We ran r2SCAN+rVV10 on the reaction N-H* + SiH(NMe2)3 → N-SiH(NMe2)2* + HNMe2 (first ligand exchange) on TiN(111) with a full monolayer of NH in the next-layer N positions (0.93 nm² slab cell) and found that its Bader charge of reacting H (TS) is 0.50 e and its Bader charge of reacting Si (TS) is 3.03 e.
When the reaction N-H* + SiH(NMe2)3 → N-SiH(NMe2)2* + HNMe2 (first ligand exchange) on NH2-terminated α-cristobalite SiO2(101) (4.9 groups per nm²) (periodic cell with a 1.63 nm² cross section) is calculated with r2SCAN+rVV10 (remark: the surface is metastable, as it has a lower form; charges from the smooth valence density), the Bader partial charge q of the H reaction center in the transition state is 0.52 e and the Bader partial charge q of the Si reaction center in the transition state is 2.92 e.
When the reaction N-H* + Cu(hfac)2 → N-Cu(hfac)* + Hhfac (first ligand exchange) on β-Si3N4(0001) with 6.0 NH2 and 6.0 NH per nm² (1.50 nm² cell) is calculated with r2SCAN+rVV10, the Bader charge of reacting H (TS) is 0.63 e and the Bader charge of reacting Cu (TS) is 1.11 e.
When the reaction O-H* + AlMe3 → O-AlMe2* + CH4 (first ligand exchange) on GaAs(110) passivated with OH on Ga and H on As, one on each top-layer atom (1.35 nm² slab cell) is calculated with r2SCAN+rVV10, the Bader charge of reacting H (TS) is 0.47 e, the Bader charge of reacting Al (TS) is 2.43 e and the Bader charge of reacting C (TS) is -0.59 e.